First-principles data

r2SCAN on HSE06 geometries predicts that the point defect Ge_N in wurtzite GaN in P6₃mc (0 charge state, S = 1/2, symmetry close to C1) has a net spin magnetization summed over all Ga sites of 0.23 electrons, a net spin magnetization summed over all Ge sites of 0.38 electrons and a net spin magnetization summed over all N sites of 0.39 electrons.
DD-PBE0 on HSE06 geometries gives a Ga_Zn-Zn_Ga pair in InGaZnO₄ in P2/m (Ga and Zn arranged in rows, defect charge +1, total spin 1/2, approximate point group C1) a net spin magnetization summed over all Ga sites of -0.01 electrons, a net spin magnetization summed over all In sites of 0.00 electrons, a net spin magnetization summed over all O sites of 1.00 electrons and a net spin magnetization summed over all Zn sites of 0.02 electrons.
PBEsol on HSE06 geometries gives Ga on Si's site next to Ga on Si's site in diamond cubic Si in Fd-3m (charge -1, spin 1/2, about D3d symmetry) a net spin magnetization summed over all Ga sites of 0.40 electrons and a net spin magnetization summed over all Si sites of 0.61 electrons.
HSE06 gives Ga on In's site next to a vacancy of In in bixbyite In2O3 in Ia-3 (charge 0, spin 1/2, on the In site with 6 O at a mean 2.19 Å and the In site with 6 O at a mean 2.19 Å, about C1 symmetry) a net spin magnetization summed over all Ga sites of 0.00 electrons, a net spin magnetization summed over all In sites of 0.00 electrons and a net spin magnetization summed over all O sites of 1.00 electrons.
DD-PBE0 on HSE06 geometries predicts that Mg on Ga's site next to interstitial H in beta-Ga2O3 in C2/m (charge +1, spin 1/2, on the Ga site with 6 O at a mean 2.00 Å, about C1 symmetry) has a net spin magnetization summed over all Ga sites of -0.01 electrons, a net spin magnetization summed over all H sites of 0.00 electrons, a net spin magnetization summed over all Mg sites of 0.00 electrons and a net spin magnetization summed over all O sites of 1.02 electrons.
DD-PBE0 on HSE06 geometries predicts that a V_Ga-V_P pair in cubic GaP (q = -3, S = 1/2, approximate Cs symmetry) has a net spin magnetization summed over all Ga sites of 0.64 electrons and a net spin magnetization summed over all P sites of 0.36 electrons.
r2SCAN on HSE06 geometries predicts that Ga on Si's site next to interstitial H in alpha-quartz SiO2 in P3221 (charge +1, spin 1/2, about C1 symmetry) (remark: HSE06, which gave the structure, may spread the hole too far) has a net spin magnetization summed over all Ga sites of -0.01 electrons, a net spin magnetization summed over all H sites of 0.00 electrons, a net spin magnetization summed over all O sites of 1.03 electrons and a net spin magnetization summed over all Si sites of -0.03 electrons.